When Ni3Cu3Al2 in R-3m is calculated with PBE, the calculated density is 7.301 g/cm³, the mean NN distance is 2.450 Å, the a-axis length is 4.067 Å, the c-axis lattice parameter is 20.04 Å and the average Al-site bond length (14 nearest neighbors) is 2.663 Å.